Compound	Case	Theory	Remark	Result
pristine (100) surface of TiN	reaction SiH3(NSi2H6) → SiH2(NSi2H6)* + H*, 1.16 nm² cell	RPBE//r2SCAN+rVV10	r2SCAN+rVV10 missed its lab check on barriers	activation barrier from the adsorbed state 1.10 eV; TS energy relative to separated reactants 1.29 eV
OH-terminated a-SiO2 (4.1 groups/nm²) following O–H* + Mo[NC(CH3)3]2[N(CH3)2]2(g) → O–Mo[NC(CH3)3]2[N(CH3)2]* + HN(CH3)2(g)	reaction Mo(NtBu)2(NMe2)* + H2 → MoH(NtBu)2* + HNMe2, 1.45 nm² cell	r2SCAN+rVV10	not checked against measurements; one patch of a glass that a learned potential made; the slab has a lower form	activation barrier from the adsorbed state 1.22 eV; TS energy relative to separated reactants 1.17 eV; ΔE, separated reactants → adsorbed products -0.18 eV; ΔE, separated reactants → separated products 0.88 eV; desorption energy of the gaseous by-product 1.06 eV
hydroxylated m-HfO2(-111) with 2.3 terminal and 2.3 bridging OH groups per nm²	reaction OH* + aniline → NHPh* + H2O (surface group's replacement), 1.31 nm² cell	HSE06-D3(BJ)//r2SCAN+rVV10	not checked against measurements; a higher saddle may lie on the way; the barrier may be largely the molecule's release from another site	activation energy from the adsorbed state 1.07 eV; transition state energy with respect to the isolated reactants -0.60 eV; reverse barrier height with respect to the products in their adsorbed state 0.47 eV; maximum uphill energy along the full pathway through desorption, from any state to any later one 1.69 eV
non-crystalline GeO2	reaction Ge-O + H2 → Ge-H + H-O of one molecule with one Ge-O bond, at the bond with the lowest transition state found	PBE0-D3(BJ) on r2SCAN+rVV10 geometries	barely checked against measurements; a learned potential made the glass; probably about 0.2 eV too low, to judge by coupled cluster on molecules; reducing the cations instead may be far more favourable	reaction barrier measured from the molecule's most stable state beside the bond 1.49 eV
amorphous Si3N4 with 4.3 NH2 and 4.3 NH per nm², carrying the product of Ru(tmm)(CO)3 → Ru(tmm)(CO)2* + CO	reaction Ru(tmm)(CO)2* + H2 → RuH(CO)2(tmm·H)* (and then RuC6H8O2 leaves to the gas), 1.16 nm² cell	rev-vdW-DF2//r2SCAN+rVV10	not checked against measurements; its edge-sharing tetrahedra may be unusually reactive; one patch of a glass that a learned potential made; the slab has a lower form	activation barrier from the adsorbed state 0.94 eV; TS energy relative to separated reactants 0.85 eV; reaction energy before product desorption, relative to the separated reactants, with the surface annealed -0.19 eV; ΔE_r for non-interacting reactants going to non-interacting products, with the surface annealed 0.35 eV; desorption energy of the gaseous by-product 0.54 eV
otherwise H-covered Si(001)-2×1, with its top two layers of Ge	reaction Cl* + H* → HCl(g) (recombinative desorption) at the two atoms of one dimer (Ge-Cl and Ge-H), 2.36 nm² cell	r2SCAN+rVV10	this method missed its lab check on barriers	activation energy barrier (E_a) 1.83 eV; reverse barrier height with respect to the products in their adsorbed state 0.02 eV; maximum uphill energy along the full pathway through desorption, from any state to any later one 2.13 eV
OH-terminated amorphous Al2O3 (7.2 OH nm⁻²)	reaction AlMe3 → AlMe2* + Me* (AlMe3 = trimethylaluminium), 1.11 nm² cell	HSE06-D3(BJ)//r2SCAN+rVV10	r2SCAN+rVV10 missed its lab check on barriers; includes a surface proton's move; one patch of a glass that a learned potential made; other bonds change too; the slab has a lower form	activation barrier from the adsorbed state 0.61 eV
dimer-reconstructed clean (100) surface of silicon, p(2×2) with buckled dimers	etch step CH3Cl(g) → CH3 (on 1 Si) + Cl (on 1 Si) (CH3Cl breaking its C-Cl bond), 1.18 nm² cell	rev-vdW-DF2//r2SCAN+rVV10	not checked against measurements	activation energy from the adsorbed state 0.13 eV; TS energy relative to separated reactants -0.46 eV; activation energy of the reverse reaction 2.56 eV
non-crystalline InGaZnO4	reaction In-O + H2O → In-OH + H-O of one molecule with one In-O bond, at one 2.09 Å bond picked as typical, with the attacked In bonded to 5 O, and the leaving O to 1 Ga, 1 Zn and 1 In at angles of 102° and 137° to the bond	r2SCAN on r2SCAN+rVV10 geometries	barely checked against measurements; a learned potential made the glass; other bonds change too; probably about 0.2 eV too low, to judge by coupled cluster on molecules; the search is unsure in glasses with a metal; includes the molecule's move from another atom, where it may react more easily; the attacked bond doesn't fully break	reaction barrier measured from the molecule's most stable state beside the bond 1.50 eV
Cu2O(100) with 5.6 bridging OH per nm² (a model of copper's native oxide)	reaction Mo(MeCp)(CO)2(NO) → Mo(CO)2(NO)* + MeCp* (Mo(MeCp)(CO)2(NO) = dicarbonyl(methylcyclopentadienyl)(nitrosyl)molybdenum), 1.43 nm² cell	r2SCAN+rVV10	this method missed its lab check on barriers	activation barrier from the adsorbed state 1.74 eV; TS energy relative to separated reactants 0.84 eV
OH-passivated 4H-SiC(0001) (one Si–OH bond per topmost Si)	reaction O-H* + MoOCl4 → O-MoCl4(OH)*, 0.98 nm² cell	r2SCAN+rVV10	this method missed its lab check on barriers; a lower path may exist; an electron probably moves on adsorption; on the hexagonally stacked one of this polytype's two terraces	activation barrier from the adsorbed state 1.35 eV
Ru(0001) (clean surface)	reaction Et2S → C4H9S* + H* (by C-H scission; Et2S = diethyl sulfide), 1.01 nm² cell	rev-vdW-DF2//r2SCAN+rVV10	r2SCAN+rVV10 missed its lab check on barriers	activation barrier from the adsorbed state 0.52 eV; TS energy relative to separated reactants -1.60 eV
δ-ZnCl2(100)	ligand transfer Cl* + HCOOH → HCOO* + HCl, which hands HCOO to a top Zn atom (originally bonded to 4 Cl), 1.82 nm² cell	rev-vdW-DF2//r2SCAN+rVV10	r2SCAN+rVV10 missed its lab check on barriers; a lower path may exist	activation energy from the adsorbed state 1.09 eV; TS energy relative to separated reactants 0.73 eV; energy barrier of the back reaction from the adsorbed products 0.71 eV; effective activation energy E_a,eff (largest uphill climb from any state to a later one, desorption included) 1.09 eV
clean strained Ge(001)-(2×1), ε_∥ = −1.5%	reaction PH3(g) → PH2* + H* (dissociative adsorption) at the two atoms of one dimer (bare Ge and bare Ge), 2.48 nm² cell	r2SCAN+rVV10	this method missed its lab check on barriers	activation energy from the adsorbed state 0.89 eV; transition state energy with respect to the isolated reactants -0.16 eV; activation energy of the reverse reaction 1.40 eV
bare GaN(10-10)	etch step (*N)2(*NH)GaCl → the surface without it + GaCl(g) (GaCl leaving; once the site has reacted with 1 HCl), 0.99 nm² cell	RPBE//r2SCAN+rVV10	not checked against measurements; a higher saddle may lie on the way; a spin crossing wasn't calculated; it's only for a move to another site; the saddle covers only part of the step; the saddle may be that of another motion	activation energy barrier 2.91 eV; energy barrier for the back reaction from the adsorbed product complex 0.19 eV; largest forward energy span between any two states of the reaction profile, including desorption 4.91 eV
Cu(111) (clean surface)	reaction MoCp2H2 → MoH2(C5H5)* + C5H5* (MoCp2H2 = bis(cyclopentadienyl)dihydridomolybdenum), 0.88 nm² cell	rev-vdW-DF2//r2SCAN+rVV10	r2SCAN+rVV10 missed its lab check on barriers; a higher saddle may lie on the way; the saddle covers only part of the step	activation barrier from the adsorbed state 1.09 eV; TS energy relative to separated reactants 0.00 eV